First-principles data

| Formula | Space group | Functional | Plasma frequency [eV] | rms band velocity at the Fermi level [×10⁵ m/s] | Bulk resistivity × electron mean free path [×10⁻¹⁶ Ω m²] | Lowest plasma frequency ω_p [eV] | Maximum Drude plasma frequency [eV] | Resistivity scaling figure of merit ρλ for the best axis [×10⁻¹⁶ Ω m²] |
|---|---|---|---|---|---|---|---|---|
| Ga₃Ti₇Hf₃Sb₃ | P6̄2m, No. 189 | DFT (r2SCAN) | 2.14 | 2.55 | 28.6 | 1.87 | 2.60 | 20.5 |
| Bi₃AuPd₄Ba₂ | P4̄m2, No. 115 | r²SCAN+rVV10 | 3.87 | 5.52 | 19.0 | 2.60 | 4.36 | 14.9 |
| In₂Au₈Mg | Immm, No. 71 | DFT (r2SCAN) | 6.57 | 9.97 | 11.9 | 5.97 | 7.05 | 11.0 |
| Zn₂CuPd₃ | P4/mmm, No. 123 | DFT (r2SCAN) | 6.37 | 9.40 | 11.9 | 5.95 | 7.14 | 9.25 |